Calculated properties

Calculations on SnSc₃ (#194) with r2SCAN meta-GGA yield a D_calc of 4.62 g/cc, a formation energy with respect to competing phases of -8 meV atom⁻¹, a cohesive energy (E_coh) of 4.33 eV/atom and a total DOS at the Fermi energy of 0.48 per eV per atom.
Calculations on NbTi₃P₅ (#156) with r2SCAN+rVV10 yield a D_calc of 4.57 g/cc, a cohesive energy (E_coh) of 5.43 eV/atom and a total DOS at the Fermi energy of 0.666 per eV per atom.
Calculations on IrMnTi₂ (#123) with r2SCAN meta-GGA yield a D_calc of 10.29 g/cc, a formation energy with respect to competing phases of 15 meV atom⁻¹, a cohesive energy (E_coh) of 5.60 eV/atom and a total DOS at the Fermi energy of 0.16 per eV per atom.
With r2SCAN meta-GGA, we obtain for AlPtCe (#44) a D_calc of 9.50 g/cc, a formation energy with respect to competing phases of 106 meV atom⁻¹, a cohesive energy (E_coh) of 5.42 eV/atom and a total DOS at the Fermi energy of 1.38 per eV per atom.
Calculations on AlMn₃As₃ (#119) with r2SCAN+rVV10 yield a D_calc of 5.30 g/cc, a formation energy with respect to competing phases of 111 meV atom⁻¹, a cohesive energy (E_coh) of 3.69 eV/atom and a total DOS at the Fermi energy of 0.32 per eV per atom.
With r2SCAN meta-GGA, we obtain for TiBa₃N₃ (#176) a D_calc of 4.91 g/cc, a formation energy with respect to competing phases of 185 meV atom⁻¹ and a cohesive energy (E_coh) of 4.55 eV/atom.
With r2SCAN+U, we obtain for PtNiGeO₅ (#2) a D_calc of 8.41 g/cc and a formation energy with respect to competing phases of 81 meV atom⁻¹.
Calculations on Co₂WNb (#160) with r2SCAN meta-GGA yield a D_calc of 12.01 g/cc, a formation energy with respect to competing phases of 63 meV atom⁻¹, a cohesive energy (E_coh) of 5.97 eV/atom and a total DOS at the Fermi energy of 0.83 per eV per atom.
With r2SCAN meta-GGA, we obtain for ScAgC (I4mm) (no spin) a D_calc of 6.23 g/cc, a cohesive energy (E_coh) of 5.20 eV/atom and a total DOS at the Fermi energy of 0.311 per eV per atom.
Calculations on Pd₃As₂S₆ (#146) with rev-vdW-DF2 yield a D_calc of 4.68 g/cc and a formation energy with respect to competing phases of 46 meV atom⁻¹.
With r2SCAN meta-GGA, we obtain for Mo₂YN₅ (#15) a D_calc of 6.74 g/cc, a formation energy with respect to competing phases of -62 meV atom⁻¹ and a cohesive energy (E_coh) of 5.84 eV/atom.
Calculations on BiLaSbO₆ (#14) with r2SCAN+rVV10 yield a D_calc of 7.08 g/cc, a formation energy with respect to competing phases of 32 meV atom⁻¹ and a cohesive energy (E_coh) of 5.08 eV/atom.
With r2SCAN+rVV10, we obtain for GeB₂Se₅ (#20) a D_calc of 3.52 g/cc, a formation energy with respect to competing phases of 106 meV atom⁻¹ and a cohesive energy (E_coh) of 3.90 eV/atom.
Calculations on Fe7Al4Ge6 (Im-3m) with r2SCAN meta-GGA yield a D_calc of 6.80 g/cc, a formation energy with respect to competing phases of 149 meV atom⁻¹, a cohesive energy (E_coh) of 4.13 eV/atom and a total DOS at the Fermi energy of 0.33 per eV per atom.
With r2SCAN meta-GGA, we obtain for PtGeO₃ (#51) (no spin) a D_calc of 7.99 g/cc and a cohesive energy (E_coh) of 4.71 eV/atom.
Calculations on MoSr₂O₅ (#19) with r2SCAN meta-GGA yield a D_calc of 5.26 g/cc, a formation energy with respect to competing phases of 7 meV atom⁻¹ and a cohesive energy (E_coh) of 5.76 eV/atom.
Calculations on WB₆ (#176) with r2SCAN meta-GGA yield a D_calc of 7.44 g/cc, a formation energy with respect to competing phases of 85 meV atom⁻¹, a cohesive energy (E_coh) of 6.54 eV/atom and a total DOS at the Fermi energy of 0.14 per eV per atom.
With r2SCAN+rVV10, we obtain for In2Ge2S3 (R-3m) a D_calc of 4.68 g/cc, a formation energy with respect to competing phases of 42 meV atom⁻¹, a cohesive energy (E_coh) of 3.74 eV/atom and a total DOS at the Fermi energy of 0.03 per eV per atom.
Calculations on Fe3RhSi4 (R3) with r2SCAN meta-GGA yield a D_calc of 6.91 g/cc, a formation energy with respect to competing phases of 30 meV atom⁻¹, a cohesive energy (E_coh) of 5.15 eV/atom and a total DOS at the Fermi energy of 0.46 per eV per atom.
With r2SCAN+U, we obtain for MnLaF₆ (#2) a D_calc of 4.71 g/cc and a formation energy with respect to competing phases of 24 meV atom⁻¹.
With r2SCAN+rVV10, we obtain for BiCrMg₂ (#2) a D_calc of 5.47 g/cc, a formation energy with respect to competing phases of 132 meV atom⁻¹, a cohesive energy (E_coh) of 2.54 eV/atom and a total DOS at the Fermi energy of 0.22 per eV per atom.
With r2SCAN meta-GGA, we obtain for CrTaTi (#15) a D_calc of 9.61 g/cc, a formation energy with respect to competing phases of 53 meV atom⁻¹, a cohesive energy (E_coh) of 5.33 eV/atom and a total DOS at the Fermi energy of 0.81 per eV per atom.
With r2SCAN+rVV10, we obtain for BiAg₅SeS₃ (#4) a D_calc of 7.31 g/cc, a formation energy with respect to competing phases of 37 meV atom⁻¹ and a cohesive energy (E_coh) of 3.20 eV/atom.
Calculations on PtTaTe₃ (#166) with r2SCAN+rVV10 yield a D_calc of 9.74 g/cc, a formation energy with respect to competing phases of 112 meV atom⁻¹, a cohesive energy (E_coh) of 4.75 eV/atom and a total DOS at the Fermi energy of 0.55 per eV per atom.
With r2SCAN+U+rVV10, we obtain for SnNi₂O₅ (#12) a D_calc of 5.79 g/cc and a formation energy with respect to competing phases of 261 meV atom⁻¹.
Calculations on ScFe3C (Pm-3m) with r2SCAN meta-GGA yield a D_calc of 6.21 g/cc, a formation energy with respect to competing phases of 243 meV atom⁻¹, a cohesive energy (E_coh) of 5.13 eV/atom and a total DOS at the Fermi energy of 0.68 per eV per atom.
Calculations on BiAlK (#11) with r2SCAN meta-GGA yield a D_calc of 4.34 g/cc, a formation energy with respect to competing phases of 37 meV atom⁻¹ and a cohesive energy (E_coh) of 2.57 eV/atom.
With r2SCAN meta-GGA, we obtain for NiCo₂ (#63) a D_calc of 9.22 g/cc, a formation energy with respect to competing phases of -1 meV atom⁻¹, a cohesive energy (E_coh) of 4.72 eV/atom and a total DOS at the Fermi energy of 0.49 per eV per atom.
Calculations on VBe₂O₄ (#64) with r2SCAN+U yield a D_calc of 3.89 g/cc and a formation energy with respect to competing phases of 146 meV atom⁻¹.
Calculations on MgZnBe4N4 (R3m) with r2SCAN meta-GGA yield a D_calc of 3.82 g/cc, a formation energy with respect to competing phases of 43 meV atom⁻¹ and a cohesive energy (E_coh) of 4.73 eV/atom.
With r2SCAN+rVV10, we obtain for In₂Hf₂Se₁₂P₂ (#12) a D_calc of 5.67 g/cc and a cohesive energy (E_coh) of 3.94 eV/atom.
Calculations on GeNb₂O₅ (#2) with r2SCAN meta-GGA yield a D_calc of 4.64 g/cc, a formation energy with respect to competing phases of 48 meV atom⁻¹ and a cohesive energy (E_coh) of 6.35 eV/atom.